* Ti-Al compound Ti7Al [Fm-3m], Ga at the Al position, 1-in-4 replacement: HSE06 density of states within about 0.4 eV of the Fermi level 0.988 states/eV per atom
* W-Al compound WAl5 [P6_322], Co at the W position, 12.5% Co doping: r2SCAN density of states within about 0.4 eV of the Fermi level 0.222 states/eV per atom
* Co3Ag2Al3 [C2], neutral Al-on-Ag antisite (next to 2 Ag, 5 Al and 5 Co), 32-atom cell: r2SCAN density of states within about 0.4 eV of the Fermi level 0.402 states/eV per atom, spin polarisation near the Fermi level -26.90 %, net spin moment of the cell 17.41 μB, largest spin moment on one atom 1.630 μB
* SrLaTeSe [R3m]: r²SCAN-L density of states within about 0.4 eV of the Fermi level 0.519 states/eV per atom
* hafnium titanium nickel silicide (HfTiNiSi2) [Pmc2_1]: MS-B86bl density of states within about 0.4 eV of the Fermi level 0.475 states/eV per atom, energy of mixing from Ti2NiSi2 and Hf2NiSi2 in the P4/mbm structure 3.895 meV/atom
* chi-WCo3, Al at the W position, 1-in-6 replacement: PBEsol density of states within about 0.4 eV of the Fermi level 0.976 states/eV per atom, net spin moment of the cell 0.000 μB, largest spin moment on one atom 0.000 μB
* KHfBr2Cl [Cmcm]: LDA density of states within about 0.4 eV of the Fermi level 0.356 states/eV per atom
* Ti-Pd compound TiPd [P4/mmm]: r2SCAN density of states within about 0.4 eV of the Fermi level 1.129 states/eV per atom
* lanthanum copper oxide (LaCu2O4) [I4_1/a], neutral missing Cu atom, simulation box of 28 atoms: PBEsol density of states within about 0.4 eV of the Fermi level 0.305 states/eV per atom, spin polarisation near the Fermi level 9.88 %, net spin moment of the cell 0.885 μB, largest spin moment on one atom 0.219 μB
* La-Ir-Zn compound LaIrZn [Pnma]: mTASK density of states within about 0.4 eV of the Fermi level 0.448 states/eV per atom
* hafnium titanium palladium antimonide (Hf2Ti4PdSb) [Pm]: PBEsol density of states within about 0.4 eV of the Fermi level 1.085 states/eV per atom, shear modulus (Hill average) 60.58 GPa, Young's modulus (Hill average) 157.7 GPa, highest zone-centre vibration of the computed cell 309.9 cm⁻¹, energy of mixing from Ti6PdSb and Hf6PdSb in the Pm-3 structure 19.58 meV/atom, Poisson's ratio (Hill average) 0.302
* Li6AgPdGa4Al6 [P-62m]: r2SCAN density of states within about 0.4 eV of the Fermi level 0.272 states/eV per atom, energy of mixing from Li3PdGa2Al3 and Li3AgGa2Al3 in the P-62m structure 0.623 meV/atom
* CsCl-type CoSi, Au at the Co position, 6.25% Au doping: r2SCAN density of states within about 0.4 eV of the Fermi level 0.480 states/eV per atom, spin polarisation near the Fermi level -57.15 %, net spin moment of the cell 12.77 μB, largest spin moment on one atom 0.998 μB
* indium bismuth selenide (In2BiSe4) [Imma], Ge at the In position (6-fold site), 1-in-8 replacement: LDA density of states within about 0.4 eV of the Fermi level 0.213 states/eV per atom
* zirconium cobalt boride (ZrCo3B2) [R-3m]: HSE06 density of states within about 0.4 eV of the Fermi level 0.288 states/eV per atom
* zirconium niobium carbide (Zr4NbC5) [R-3m]: r2SCAN density of states within about 0.4 eV of the Fermi level 0.216 states/eV per atom
* titanium tantalum niobium carbide (TiTa4NbC6) [Pmm2]: PBEsol density of states within about 0.4 eV of the Fermi level 0.320 states/eV per atom
* Sr-Mg-Au compound SrMgAu5 [I-4m2], Pb at the Mg position, 1-in-4 replacement: PBEsol density of states within about 0.4 eV of the Fermi level 0.341 states/eV per atom
* WC-type TaN, H at the N position, 1-in-18 replacement: HSE06 density of states within about 0.4 eV of the Fermi level 0.171 states/eV per atom
* Pt5S4Se3Te3 [P3m1], neutral Te vacancy (site 2 of 3), 45-atom cell: HSE06+D3(BJ) (remark: doubtful: the average over energy may be far from the value at the Fermi level itself, and can even change the other way) density of states within about 0.4 eV of the Fermi level 0.175 states/eV per atom
* copper nickel iridium sulfide (CuNiIrS4) [Imma], neutral missing Cu atom, simulation box of 28 atoms: PBEsol density of states within about 0.4 eV of the Fermi level 0.517 states/eV per atom
* Cs4O5At [I4]: MS-PBEl density of states within about 0.4 eV of the Fermi level 0.275 states/eV per atom
* titanium tungsten cobalt silicide (TiWCo2Si4) [P2/m]: r2SCAN density of states within about 0.4 eV of the Fermi level 0.506 states/eV per atom, spin polarisation near the Fermi level -4.19 %, largest spin moment on one atom 0.569 μB
* tantalum molybdenum nitride (TaMoN) [P4/nmm], As at the N position, 6.25% As doping: MVS density of states within about 0.4 eV of the Fermi level 0.275 states/eV per atom
* Ru-Ir compound Ru9Ir7 [P3m1], Au at the Ru position (site 8 of 9), 3.7% Au doping: PBEsol density of states within about 0.4 eV of the Fermi level 0.933 states/eV per atom
* lanthanum yttrium phosphide (LaYP2) [P4/mmm], Ba at the Y position, 1-in-8 replacement: r2SCAN density of states within about 0.4 eV of the Fermi level 0.339 states/eV per atom
* Ti-Zn-Ga compound Ti12ZnGa3 [P4/mmm]: SOGGA density of states within about 0.4 eV of the Fermi level 1.152 states/eV per atom
* Y-Ag-Ga compound Y2AgGa9 [P4/mmm], neutral missing Ga atom (site 3 of 4), simulation box of 24 atoms: LDA density of states within about 0.4 eV of the Fermi level 0.346 states/eV per atom
* Nb-Co-Pt-Al compound NbCoPtAl [F222]: PBEsol (remark: doubtful: the average over energy may be far from the value at the Fermi level itself, and can even change the other way) density of states within about 0.4 eV of the Fermi level 0.587 states/eV per atom
* Ti-Pt-In compound Ti6PtIn [Pm-3], neutral C in an interstitial position, simulation box of 32 atoms: BEEF-vdW density of states within about 0.4 eV of the Fermi level 1.168 states/eV per atom
* Fe5Pt2Ni [Pbam], neutral Fe vacancy (site 3 of 3), 32-atom cell: BEEF-vdW density of states within about 0.4 eV of the Fermi level 0.918 states/eV per atom, spin polarisation near the Fermi level -54.78 %, net spin moment of the cell 58.44 μB, largest spin moment on one atom 2.905 μB
* W-Rh-Zn compound W2Rh3Zn [P4/mmm], neutral missing Zn atom, simulation box of 24 atoms: HSE06 density of states within about 0.4 eV of the Fermi level 0.541 states/eV per atom